Simulation summary

At the r²SCAN level, Tl2Pb2O3 (C2/c, no. 15) shows a hole band mass in a direction inclined at 9° to [100] of 1.3 m_e, an effective hole mass parallel to b of 1.4 m_e and a hole eff. mass (9° from ab-plane normal) of 3.0 m_e.
According to r2SCAN+rVV10, SrCdIn2Cl6 (P4mm, no. 99) has an ab-plane hole mass of 1.4 m_e and a m*h,∥c of 7.7 m_e.
At the r2SCAN+rVV10 level, Tl2Tm2PaS6 (C2/m) shows an effective hole mass parallel to b of 33 m_e and a hole band mass in a direction inclined at 3° to [100] of 41 m_e.
According to r²SCAN, CsAlMo2O8 (P-3m1, no. 164) has an ab-plane hole mass of 2.2 m_e.
At the r2SCAN+rVV10 level, Rb2YNpS4 (P2/m, no. 10) shows a hole band mass in a direction inclined at 4° to [100] of 3.9 m_e, an effective hole mass parallel to b of 12 m_e and a hole eff. mass (4° from ab-plane normal) of 30 m_e.
According to r²SCAN, Mg5MnSe6 (C2/m, no. 12) has a hole mass 13° off the bc-plane normal of 1.2 m_e, an effective hole mass parallel to b of 1.8 m_e and a hole effective mass at 13° from the c axis of 1.8 m_e.
According to r²SCAN, LaBO3 (Pnma) has an effective hole mass parallel to b of 1.0 m_e, a m*h,∥c of 3.0 m_e and an a-axis hole effective mass of 29 m_e.
At the r2SCAN+U level, Li3CoO3 (P-1, no. 2) shows a hole eff. mass (14° from [111]) of 3.1 m_e, a hole eff. mass (12° from [01−1]) of 14 m_e and a hole eff. mass (21° from [1−1−1]) of 23 m_e.
According to r2SCAN+rVV10, Sb2TeI (R-3m, no. 166) has an ab-plane hole mass of 0.55 m_e and a m*h,∥c of 0.58 m_e.
According to r2SCAN+U+rVV10, LiTlMoBr6 (P-3, no. 147) has an ab-plane hole mass of 4.4 m_e and a m*h,∥c of 5.9 m_e.
At the r2SCAN+U level, BaLaNiRuO6 (I-4, no. 82) shows an ab-plane hole mass of 4.7 m_e and a m*h,∥c of 3.0 m_e.
At the r2SCAN+U level, FeSe4O10 (Pnc2) shows an a-axis hole effective mass of 4.6 m_e, an effective hole mass parallel to b of 6.3 m_e and a m*h,∥c of 6.6 m_e.
At the r2SCAN+U level, CaLaFeO4 (I4mm, no. 107) shows an ab-plane hole mass of 0.61 m_e.
According to r2SCAN+rVV10, BaSn2S4 (Pnma, no. 62) has an a-axis hole effective mass of 1.3 m_e, a m*h,∥c of 2.4 m_e and an effective hole mass parallel to b of 2.8 m_e.
At the r2SCAN+rVV10 level, Al2SiTe6 (C2/c) shows a hole eff. mass (16° from [101]) of 0.69 m_e, a hole eff. mass (13° from [10−1]) of 2.4 m_e and an effective hole mass parallel to b of 3.7 m_e.
At the r2SCAN+rVV10 level, LaGaSe2 (C2, no. 5) shows an a-axis hole effective mass of 0.25 m_e, an effective hole mass parallel to b of 0.28 m_e and a hole effective mass mh* normal to the (001) plane of 6.2 m_e.
At the r2SCAN+rVV10 level, C3H6P2O3 (Pmn21, no. 31) shows a m*h,∥c of 3.0 m_e, an effective hole mass parallel to b of 25 m_e and an a-axis hole effective mass of 33 m_e.
At the r²SCAN level, K2AuH3 (C2/c, no. 15) shows an effective hole mass parallel to b of 1.5 m_e, a hole eff. mass (15° from [10−1]) of 2.2 m_e and a hole eff. mass (9° from [101]) of 5.5 m_e.
At the r²SCAN level, Sc2PaIO8 (Cmmm, no. 65) shows an a-axis hole effective mass of 0.38 m_e, a m*h,∥c of 2.4 m_e and an effective hole mass parallel to b of 44 m_e.
At the r2SCAN+U level, BaMo(BO3)2 (P-1) shows a hole mass mh at 9° off the b-axis of 2.8 m_e, a hole mass 9° off the bc-plane normal of 7.8 m_e and a hole effective mass at 2° from the c axis of 36 m_e.
At the r2SCAN+rVV10 level, ordered GeSe0.25S0.75 (P-1, no. 2) shows a hole eff. mass (5° from ab-plane normal) of 0.58 m_e, a hole mass mh at 39° off the b-axis of 1.4 m_e and a hole mass 42° off the bc-plane normal of 1.8 m_e.
According to r²SCAN, Li2UNpN4 (I-4m2) has an ab-plane hole mass of 5.5 m_e and a m*h,∥c of 13 m_e.
According to r2SCAN+rVV10, Cs3Tl2InCl6 (C2/m, no. 12) has an effective hole mass mh parallel to [10−1] of 3.0 m_e, a hole eff. mass (2° from [101]) of 34 m_e and an effective hole mass parallel to b of 46 m_e.
According to r2SCAN+rVV10, Cs2Hg3Se4 (Ibam) has an effective hole mass parallel to b of 2.0 m_e, a m*h,∥c of 2.4 m_e and an a-axis hole effective mass of 5.6 m_e.